| Crystal | System | Functional | Remark | E_c,int from the path's maximum slope, forward direction [MV/cm] | Theoretical intrinsic coercivity from the steepest slope of the polarization-reversal path, backward [MV/cm] |
|---|---|---|---|---|---|
| Pca2₁ Hf0.5Zr0.5O2 with 6.25% B on cation sites, compensated by vacancies on 1.56% of O sites | zero external stress, single Hf15Zr15B2O63 SQS cell, concerted ferroelectric switching by O migration across the cation layers via Pbcm | r²SCAN+rVV10 | this method missed its lab check; real films switch at far lower fields | 32.7 | 20.8 |
| ZrO2 doped with 6.25% Mo (cation-site basis) in the polar orthorhombic Pca2_1 phase, with 3.12% cation vacancies (cation-site basis) as charge compensation | zero stress, single Zr29Mo2O64 SQS cell, homogeneous polarization switching with polar and spacer layers interchanged | DFT-PBEsol | the same calculation in r2SCAN+rVV10 missed its lab check; the saddle didn't fully converge; another path to the same state is lower; real films switch at far lower fields | 12.8 | 13.4 |
| polar Pca2₁ phase of ZrO2 with 18.8 cat.% Sn | zero external stress, single Zr26Sn6O64 SQS cell, concerted ferroelectric switching by O migration across the cation layers via Pbcm | r²SCAN+rVV10 | this method missed its lab check; real films switch at far lower fields | 12.9 | 13.0 |
| wurtzite Al0.83Sc0.17N with Lu on 8.33% of the cation sites | stress-free, one quasi-random Al36Sc8Lu4N48 cell, uniform polarization reversal through the layered hexagonal structure | DFT-PBEsol | the same calculation in r2SCAN+rVV10 missed its lab check; real films switch at far lower fields | 15.0 | 14.8 |
| Gd,Ga-codoped polar orthorhombic (Pca2_1) Hf0.5Zr0.5O2 with Gd on 3.12% and Ga on 3.12% of the cation sites and compensating vacancies on 1.56% of the O sites | 0 GPa, one Hf15Zr15GdGaO63 quasirandom supercell, spatially uniform +P to −P switching, tetragonal pathway | DFT-r2SCAN | the same calculation in r2SCAN+rVV10 missed its lab check; real films switch at far lower fields | 10.4 | 5.5 |
| wurtzite AlN doped with 8.33% In on the cation sites | uniform switching path through layered-hexagonal, (0001) film, ε_biax = 0%, one quasirandom Al44In4N48 cell | DFT-PBEsol | the same calculation in r2SCAN+rVV10 missed its lab check; real films switch at far lower fields | 36.2 | 36.2 |
| wurtzite AlN co-doped with Ca (12.5% of cation sites) and Ge (12.5% of cation sites) | σ = 0, Al36Ca6Ge6N48 SQS (one configuration), homogeneous P reversal, wurtzite → h-BN-like → inverted wurtzite | DFT-PBEsol | the same calculation in r2SCAN+rVV10 missed its lab check; real films switch at far lower fields | 29.6 | 27.7 |
| Pca2₁ Hf0.5Zr0.5O2 with 6.25% Co on cation sites, compensated by vacancies on 3.12% of O sites | 0 GPa, one Hf15Zr15Co2O62 quasirandom supercell, spatially uniform +P to −P switching, tetragonal pathway | DFT-PBEsol | the same calculation in r2SCAN+rVV10 missed its lab check; the tetragonal structure is distorted; real films switch at far lower fields | 12.8 | 10.3 |
| Pca2₁ Hf0.5Zr0.5O2 with 6.25% Sc on cation sites, compensated by vacancies on 1.56% of O sites | biaxially strained (+1%) (111) film, single Hf15Zr15Sc2O63 SQS, coherent polarization reversal by exchange of the polar and nonpolar spacer layers | DFT (LDA) | the same calculation in r2SCAN+rVV10 missed its lab check; real films switch at far lower fields | 9.9 | 9.7 |
| polar orthorhombic (Pca21) Hf0.5Zr0.5O2 | (001) film at 0% biaxial strain, one quasi-random Hf16Zr16O64 cell, uniform polarization reversal through the tetragonal structure | DFT (LDA) | the same calculation in r2SCAN+rVV10 missed its lab check; real films switch at far lower fields | 14.6 | 14.6 |
| polar orthorhombic (Pca21) ZrO2 with Y on 12.5% of the cation sites and F on 6.25% of the anion sites | 0 GPa, one Zr28Y4O60F4 quasirandom supercell, spatially uniform +P to −P switching, tetragonal pathway | DFT (LDA) | the same calculation in r2SCAN+rVV10 missed its lab check; the tetragonal structure is distorted; real films switch at far lower fields | 15.6 | 14.2 |
| polar Pca2₁ phase of HfO2 with 6.25 cat.% Ce | biaxially strained (+2%) (001) film, single Hf30Ce2O64 SQS, coherent polarization reversal by exchange of the polar and nonpolar spacer layers | DFT-PBEsol | the same calculation in r2SCAN+rVV10 missed its lab check; real films switch at far lower fields | 21.7 | 22.0 |
| polar Pca2₁ orthorhombic HfO2 | biaxial strain +3% in the (111) film plane, domain-wall-free polarization switching through the t-phase | DFT-r2SCAN | the same calculation in r2SCAN+rVV10 missed its lab check; the tetragonal structure is no minimum here, so the path may pass by others; real films switch at far lower fields | 12.5 | 13.2 |
| wurtzite Al0.75Sc0.25N doped with 16.7% Y on the cation sites | uniform switching path through layered-hexagonal, (0001) film, ε_biax = +2%, one quasirandom Al28Sc12Y8N48 cell | DFT-r2SCAN | the same calculation in r2SCAN+rVV10 missed its lab check; real films switch at far lower fields | 16.1 | 16.6 |
| Pca2₁ ZrO2 with 3.12% Mg on cation sites, compensated by vacancies on 1.56% of O sites | biaxially strained (+3%) (111) film, single Zr31MgO63 SQS, coherent polarization reversal by exchange of the polar and nonpolar spacer layers | r²SCAN+rVV10 | this method missed its lab check; the polar phase is strongly distorted; real films switch at far lower fields | 8.2 | 4.6 |
| wurtzite AlN doped with 8.33% Lu on the cation sites | σ = 0, Al44Lu4N48 SQS (one configuration), homogeneous P reversal, wurtzite → h-BN-like → inverted wurtzite | DFT (LDA) | the same calculation in r2SCAN+rVV10 missed its lab check; real films switch at far lower fields | 24.1 | 24.1 |
| polar Pca2₁ phase of Hf0.5Zr0.5O2 with 6.25 cat.% Ce | Hf15Zr15Ce2O64 SQS (one configuration), (001) film strained biaxially by -1%, collective polarization reversal, anions crossing the cation planes, Pbcm-mediated | DFT (LDA) | the same calculation in r2SCAN+rVV10 missed its lab check; real films switch at far lower fields | 19.8 | 18.4 |
| Pca2₁ HfO2 with 3.12% Mg on cation sites, compensated by vacancies on 1.56% of O sites | 0 GPa, one Hf31MgO63 quasirandom supercell, spatially uniform +P to −P switching, tetragonal pathway | DFT-PBEsol | the same calculation in r2SCAN+rVV10 missed its lab check; real films switch at far lower fields | 16.0 | 13.5 |
| Pca2₁ ZrO2 with 12.5% Cr on cation sites, compensated by vacancies on 3.12% of O sites | zero stress, single Zr28Cr4O62 SQS cell, homogeneous polarization switching with polar and spacer layers interchanged | r²SCAN+rVV10 | this method missed its lab check; real films switch at far lower fields | 12.3 | 8.9 |
| polar orthorhombic (Pca21) HfO2 with Sc on 6.25% of the cation sites and compensating vacancies on 1.56% of the O sites | (001) film at -3% biaxial strain, one quasi-random Hf30Sc2O63 cell, uniform polarization reversal through the tetragonal structure | DFT-PBEsol | the same calculation in r2SCAN+rVV10 missed its lab check; real films switch at far lower fields | 15.0 | 14.6 |
| HfO2:(In,Ta) in the polar Pca2₁ phase, on 12.5% and 12.5% of cation sites respectively | 0 GPa, one Hf24In4Ta4O64 quasirandom supercell, spatially uniform +P to −P switching, tetragonal pathway | DFT-r2SCAN | the same calculation in r2SCAN+rVV10 missed its lab check; the tetragonal structure is no minimum here, so the path may pass by others; real films switch at far lower fields | 14.0 | 14.5 |
| Y,Sc-codoped polar orthorhombic (Pca2_1) ZrO2 with Y on 6.25% and Sc on 6.25% of the cation sites and compensating vacancies on 3.12% of the O sites | zero external stress, single Zr28Y2Sc2O62 SQS cell, concerted ferroelectric switching by O migration across the cation layers via Pbcm | r²SCAN+rVV10 | this method missed its lab check; a more distorted form of the stress-free polar phase is lower; real films switch at far lower fields | 16.6 | 16.6 |
| substoichiometric polar Pca2_1 HfO2 with uncompensated oxygen vacancies occupying 3.12% of the O sublattice | Hf32O62 simulation cell under stress-free conditions, homogeneous 180° switching with the roles of the ferroelectric and spacer layers reversed | DFT-PBEsol | the same calculation in r2SCAN+rVV10 missed its lab check; another path to the same state is lower; real films switch at far lower fields | 18.6 | 16.3 |
| polar orthorhombic (Pca21) HfO2 with La on 12.5% of the cation sites and F on 6.25% of the anion sites | zero stress, single Hf28La4O60F4 SQS cell, homogeneous polarization switching with polar and spacer layers interchanged | DFT-PBEsol | the same calculation in r2SCAN+rVV10 missed its lab check; another path to the same state is lower; real films switch at far lower fields | 15.0 | 6.1 |
| Pca2₁ ZrO2 with 6.25% Y on cation sites, compensated by vacancies on 1.56% of O sites | Zr30Y2O63 SQS (one configuration), (111) film strained biaxially by +2%, collective polarization reversal, anions crossing the cation planes, Pbcm-mediated | DFT-PBEsol | the same calculation in r2SCAN+rVV10 missed its lab check; real films switch at far lower fields | 17.0 | 15.7 |
| Pca2₁ HfO2 with 3.12% Co on cation sites, compensated by vacancies on 1.56% of O sites | 0 GPa, one Hf31CoO63 quasirandom supercell, spatially uniform +P to −P switching, tetragonal pathway | DFT-r2SCAN | the same calculation in r2SCAN+rVV10 missed its lab check; real films switch at far lower fields | 16.5 | 14.2 |
| wurtzite GaN doped with 25% Gd on the cation sites | σ = 0, Ga36Gd12N48 SQS (one configuration), homogeneous P reversal, wurtzite → h-BN-like → inverted wurtzite | DFT (LDA) | the same calculation in r2SCAN+rVV10 missed its lab check; real films switch at far lower fields | 28.2 | 26.6 |
| wurtzite AlN doped with 33.3% In on the cation sites | uniform switching path through layered-hexagonal, (0001) film, ε_biax = +3%, one quasirandom Al32In16N48 cell | DFT-r2SCAN | the same calculation in r2SCAN+rVV10 missed its lab check; real films switch at far lower fields | 28.3 | 28.8 |
| polar orthorhombic (Pca21) ZrO2 with Al on 3.12% of the cation sites and F on 1.56% of the anion sites | stress-free, one quasi-random Zr31AlO63F cell, uniform polarization reversal through the tetragonal structure | DFT-r2SCAN | the same calculation in r2SCAN+rVV10 missed its lab check; real films switch at far lower fields | 9.3 | 10.0 |
| Pca2₁ Hf0.5Zr0.5O2 with 6.25% Al on cation sites, compensated by vacancies on 1.56% of O sites | Hf15Zr15Al2O63 SQS (one configuration), (111) film strained biaxially by -1%, collective polarization reversal, anions crossing the cation planes, Pbcm-mediated | r²SCAN+rVV10 | this method missed its lab check; real films switch at far lower fields | 17.4 | 14.8 |
| Pca2₁ Hf0.5Zr0.5O2 with 3.12% Pb on cation sites, compensated by vacancies on 1.56% of O sites | 0 GPa, one Zr16Hf15PbO63 quasirandom supercell, spatially uniform +P to −P switching, tetragonal pathway | DFT-PBEsol | the same calculation in r2SCAN+rVV10 missed its lab check; real films switch at far lower fields | 11.9 | 7.8 |
| polar orthorhombic (Pca21) ZrO2 with Al on 6.25% of the cation sites and compensating vacancies on 1.56% of the O sites | (001) film at -3% biaxial strain, one quasi-random Zr30Al2O63 cell, uniform polarization reversal with oxygen crossing the cation planes, through Pbcm | DFT-r2SCAN | the same calculation in r2SCAN+rVV10 missed its lab check; real films switch at far lower fields | 15.3 | 11.2 |